First-principles data

1. bare Ir(111), C atom (bonded to 2 H and O, and to Ir of the surface) of intact adsorbed HCHO, coverage 0.98 per nm²: PBEsol ΔSCF on r2SCAN+rVV10 geometries (remark: at best metastable, as a reacted form is lower) carbon 1s electron binding energy below the Fermi level after calibration against a single experimental peak 284.45 eV
2. surface of dried amorphous SiO2, with exposed Si atoms under strain and 1.4 free OH per square nanometre, C atom (in C5HF6O2; bonded to 3 F and C; C-F 1.33 to 1.35 Å, C-C 1.52 Å) of reacted hexafluoroacetylacetone (enol) (split into C5HF6O2 (on Si) and H (on O)), adsorption density 0.69 nm⁻²: r2SCAN ΔSCF on r2SCAN+rVV10 geometries (remark: its lab check passed, but had no case like this; one small patch, and a learned potential made the glass; the surface is metastable, as it has a lower form; other products may be lower) C 1s BE (vs. E_vac of the adsorbate-free surface, one-point calibration to experiment) 298.45 eV
3. bare TiN (100) substrate, C atom (bonded to 3 C, and to Ti of the surface) of intact adsorbed benzaldehyde, adsorption density 0.86 nm⁻²: PBEsol ΔSCF on r2SCAN+rVV10 geometries (remark: its lab check passed, but had no case like this) carbon 1s electron binding energy below the Fermi level after calibration against a single experimental peak 285.10 eV
4. bare β-Si3N4 (0001) surface, C atom (in CH3; bonded to 3 H, and to Si of the surface) of reacted CH4 (split into CH3 (on Si) and H (on N)), adsorption density 0.67 nm⁻²: HSE06 ΔSCF on r2SCAN+rVV10 geometries (remark: its lab check passed, but had no case like this; the surface is metastable, as it has a lower form; other products may be lower) C 1s BE (vs. E_vac of the adsorbate-free surface, one-point calibration to experiment) 289.08 eV
5. gaseous dichlorodimethylsilane (SiMe2Cl2), C atom (bonded to 3 H and Si; one of 2 alike), isolated-molecule calculation: PBEsol ΔSCF on r2SCAN+rVV10 geometries C 1s XPS binding energy on the vacuum scale with single-line experimental calibration 290.57 eV, shift in C 1s core ionisation energy relative to carbon attached to 4 H in CH4 gas -0.27 eV
6. Mo(110) surface with a 1/2 ML (2×1) oxygen overlayer in threefold sites, C atom (bonded to O and Ru, and to 3 Mo of the surface) of intact adsorbed tricarbonyl(2,3-dimethylbutadiene)ruthenium, adsorption density 0.89 nm⁻²: r2SCAN ΔSCF on r2SCAN+rVV10 geometries (remark: its lab check passed, but had no case like this; at best metastable, as a reacted form is lower) carbon 1s electron binding energy below the Fermi level after calibration against a single experimental peak 284.59 eV
7. bare RuAl (110) substrate, C atom (bonded to 3 H and In, and to Ru of the surface; one of 2 alike) of intact adsorbed InMe3, adsorption density 1.00 nm⁻²: PBEsol ΔSCF on r2SCAN+rVV10 geometries (remark: its lab check passed, but had no case like this; at best metastable, as a reacted form is lower) carbon 1s electron binding energy below the Fermi level after calibration against a single experimental peak 283.47 eV
8. bare Pnma-NiSi(010) (shortest cell edge along b), C atom (bonded to 2 H, C and Al, and to Ni of the surface) of intact adsorbed AlEt3, adsorption density 0.89 nm⁻²: r2SCAN ΔSCF on r2SCAN+rVV10 geometries (remark: its lab check passed, but had no case like this; the thin slab distorts; the surface is metastable, as it has a lower form; at best metastable, as a reacted form is lower) carbon 1s electron binding energy below the Fermi level after calibration against a single experimental peak 283.67 eV
9. bare AlN (10-10) substrate, C atom (bonded to H and 2 C; C-C 1.38 to 1.39 Å; one of 2 alike) of intact adsorbed pyridine, adsorption density 1.08 nm⁻²: HSE06 ΔSCF on r2SCAN+rVV10 geometries (remark: its lab check passed, but had no case like this; less sure, as electrons probably drifted into a level that the hole pulls down) C 1s BE (vs. E_vac of the adsorbate-free surface, one-point calibration to experiment) 290.98 eV
10. bare, unpassivated (001) surface of the C54 polymorph of TiSi2, C atom (in C4H10Ga; bonded to 2 H, C and Ga) of reacted GaEt3 (split into C4H10Ga (on Si and Ti) and C2H5 (on Si and Ti)), adsorption density 0.64 nm⁻²: PBEsol ΔSCF on r2SCAN+rVV10 geometries (remark: its lab check passed, but had no case like this; the thin slab distorts; the surface is metastable, as it has a lower form; other products may be lower) carbon 1s electron binding energy below the Fermi level after calibration against a single experimental peak 284.63 eV
11. bare Ru(0001) surface, C atom (in C2H6Si; bonded to 3 H and Si) of the adsorbed product of the step SiMe3* → SiMe2* + Me* (earlier: SiMe3(NMe2) dissociates at its bond to NMe2), adsorption density 0.99 nm⁻²: PBEsol ΔSCF on r2SCAN+rVV10 geometries (remark: its lab check passed, but had no case like this; the product may have lower forms) carbon 1s electron binding energy below the Fermi level after calibration against a single experimental peak 283.95 eV
12. clean (-111) face of HfO2 in the monoclinic phase, C atom (bonded to 3 H and C; 1.9 Å above the adsorbate-free surface's top heavy atom; one of 2 alike) of intact adsorbed AlEt3, adsorption density 0.76 nm⁻²: PBEsol ΔSCF on r2SCAN+rVV10 geometries (remark: its lab check passed, but had no case like this) C 1s BE (vs. E_vac of the adsorbate-free surface, one-point calibration to experiment) 289.68 eV
13. adsorbate-free Ge(100) with buckled Ge-Ge dimers in a p(2×2) arrangement, C atom (in C9H24HfN3; bonded to 3 H and C; C-C 1.52 Å) of the adsorbed product of the step Hf(NEtMe)4 → Hf(NEtMe)3* + NEtMe*, adsorption density 0.78 nm⁻²: r2SCAN ΔSCF on r2SCAN+rVV10 geometries (remark: its lab check passed, but had no case like this; the product may have lower forms) C 1s BE (vs. E_vac of the adsorbate-free surface, one-point calibration to experiment) 290.48 eV
14. CoSi2(111) (bare, Si-Co-Si termination), C atom (bonded to H, N and C, and to Si of the surface) of intact adsorbed pyrrole, adsorption density 0.91 nm⁻²: RPBE ΔSCF on r2SCAN+rVV10 geometries (remark: its lab check passed, but had no case like this) carbon 1s electron binding energy below the Fermi level after calibration against a single experimental peak 285.39 eV
15. (-111)-oriented monoclinic ZrO2 after surface hydroxylation (4.5 × 10¹⁴ OH/cm² in bridging sites), C atom (in C5H9O2; bonded to 3 H and C; one of 3 alike) of reacted tBuCOOH (split into C5H9O2 (on Zr) and H (on O)), adsorption density 0.75 nm⁻²: HSE06 ΔSCF on r2SCAN+rVV10 geometries (remark: its lab check passed, but had no case like this; other products may be lower) C 1s BE (vs. E_vac of the adsorbate-free surface, one-point calibration to experiment) 289.82 eV
16. gaseous aniline, C atom (bonded to N and 2 C), isolated-molecule calculation: PBEsol ΔSCF on r2SCAN+rVV10 geometries C 1s XPS binding energy on the vacuum scale with single-line experimental calibration 291.40 eV, shift in C 1s core ionisation energy relative to carbon attached to 4 H in CH4 gas 0.56 eV